Calculated properties

| formula | symmetry | case | theory | remark | result |
|---|---|---|---|---|---|
| short-circuited Al(110)/Pca2_1-Hf0.5Zr0.5O2(001)/Al(110) heterostructure | - | 8 cation layers thick, ordered alloy, fcc Al strained to match the film, abrupt interfaces, single domain, polarization relative to cubic fluorite | PBEsol on r²SCAN+rVV10 geometries | the same calculation in r2SCAN+rVV10 missed its lab check; the electrode is strained by up to 6.9%; an electrode reconstructed; includes any change in the interface's bonding | Φn(P away from electrode) − Φn(P toward electrode) -0.40 eV |
| IrSi | Pnma | Mo diffusion via vacancies, at an Ir lattice site with a paired Ir vacancy, cell axes ordered b < a < c | r2SCAN meta-GGA | not checked against measurements | solute–vacancy binding energy (positive = attractive) 0.12 eV |
| α-Al2O3 | - | Mg dopant on an Al site paired with a Zn dopant on an Al site, charge 0, spin 1, about C1 symmetry, nucleus: O with 3 Al at 1.87 to 2.00 Å and 1 Zn at 2.05 Å, 2.63 Å from the atom with the most spin | r²SCAN on HSE06 geometries | - | Voronoi spin population of the atom 0.168 electrons |
| tetragonal SrTiO3 | I4/mcm | Mo on Ti's site, charge +2 | r2SCAN meta-GGA | such values missed their lab check | initial-state O 1s core-level binding energy shift relative to the pristine crystal, averaged over 3 atoms at 1.9 Å from the defect center (lower value of 2 inequivalent site types at that distance) 0.62 eV; average initial-state O 1s core-level shift (CLS, binding-energy scale) from pristine bulk for 3 atoms in the shell 1.9 Å from the defect center, higher in value of the shell's 2 environments 0.68 eV; initial-state chemical shift of the O 1s binding energy with respect to the defect-free host, averaged over 2 atoms located 4.3 Å from the center of the defect 0.09 eV |
| SiHCl2* on Co/Si-terminated CoSi(100) precovered with 3.4 CH2CHCH2/nm² | - | periodic surface cell of 1.17 square nanometres | r²SCAN+rVV10//rev-vdW-DF2 | the same calculation in rev-vdW-DF2 missed its lab check on clean surfaces; the layer rearranges into a higher form than its reference, and a lower one may exist; the slab's lower magnetic state isn't used | energy of formation from HCl(g), SiH4(g) and H2(g) -2.90 eV; change in adsorption energy relative to the clean surface (positive = weaker binding) 0.51 eV |
| product complex of the gas-phase ligand metathesis VCl4 + Al(N(CH3)2)3 → V(N(CH3)2)Cl3 + Al(N(CH3)2)2Cl | - | spin multiplicity 2 | ωB97X-D3(BJ) | - | entropy relative to the separated reactants at 298 K and 1 bar -179.9 J/(mol K); length of the additional V-N bond between the two reactants 2.03 angstrom; Mayer bond index of the additional V–N bond joining the two reactants 0.66; length of the additional Cl-Al bond between the two reactants 2.19 angstrom; Mayer bond index of the additional Cl–Al bond joining the two reactants 0.82; Σq_Hirshfeld (atoms of reactant 1) -0.37 e |
| SiO2 on the {0001} faces of 4H-SiC (structural model 4) | - | Si atom (bonded to 1 F at 1.64 Å and 4 O at 1.68 to 1.74 Å; bonded to the added F; 2.4 Å into the amorphous SiO2 from the interface at the Si face (0001) of 4H-SiC) at a regular C-C bond with added F (charge -1; 0.2 Å into the 4H-SiC from the interface at the Si face (0001) of 4H-SiC) in a stack | HSE06 ΔSCF | atoms' shifts narrowly missed their lab check; one small model of the interface; the passivant doesn't stay bonded at the defect; the frozen core made Si's shifts 12% too large in test molecules; includes this model's interface dipole | Si 2p core-level shift (CLS) referenced to the average binding energy inside the 4H-SiC with the defect absent 1.66 eV |
| wet chemical oxidation of the In-P bond in InP (cluster model InCl2(H2O)-PH2) by aqueous Br2 | - | multistep oxidation in 1 M etchant with 3 extra explicit solvent waters | r²SCAN-D4/SMD//B3LYP-D4 | this method missed its lab check; no saddle was found, so a constrained structure stands in for it; includes the metal's uptake of water; the metal may hold too few waters | ΔG_TS1 vs. separate reactants (P-Br forms, Br-Br breaks, 25 °C) 18.7 kJ mol⁻¹ |